First-principles data

formula	case	functional	remark	result
ZrO2 in the antipolar Pbca structure with a cation-site Si doping level of 6.25%	on a (111) polar-phase template at +2% epitaxial strain, in its own energetically favored orientation, one Zr30Si2O64 quasirandom configuration	r²SCAN+rVV10	-	effective coordination number of Si 4.3; mean bond length of Si 1.723 Å; effective coordination number of Zr 6.7; mean bond length of Zr 2.159 Å; effective coordination number of O 3.1; mean bond length of O 2.103 Å
tetragonal P42/nmc HfO2 with Si substituting 6.25% of the cations	on a (001) polar-phase template at 0% epitaxial strain, in its own energetically favored orientation, one Hf30Si2O64 quasirandom configuration	r²SCAN+rVV10	the tetragonal cell is distorted, and is tetragonal only on average	effective coordination number of Si 4.0; mean bond length of Si 1.665 Å; effective coordination number of Hf 6.3; mean bond length of Hf 2.117 Å; effective coordination number of O 2.9; mean bond length of O 2.061 Å
superlattice of alternating rutile TiO2 and SiO2 layers in the (001) orientation	7/1 cation-plane stacking, zero stress, C2/m symmetry	r²SCAN+rVV10	not checked against measurements	effective coordination number of Si 5.9; largest displacement of Si from its ideal site 0.00 Å; largest displacement of O from its ideal site 0.16 Å
polar orthorhombic (Pca21) HfO2 with Si on 3.12% of the cation sites and Sn on 3.12% of the cation sites	relaxed lattice parameters and positions (zero stress), one Hf30SiSnO64 SQS, no configurational averaging	r²SCAN+rVV10	-	effective coordination number of Si 5.3; mean bond length of Si 1.813 Å; effective coordination number of Hf 6.6; mean bond length of Hf 2.124 Å; effective coordination number of Sn 6.3; mean bond length of Sn 2.097 Å